We ran DFT (PBEsol) on KBrCl2 [R-3m] and found that its Debye temperature from elastic constants is 130.9 K.
We ran DFT (PBEsol) on HfTaZn2 [P4/mmm] and found that its Debye temperature from elastic constants is 295.4 K.
We ran N12 on Na2BaSrSb2 [P-4m2] and found that its Debye temperature from elastic constants is 168.0 K.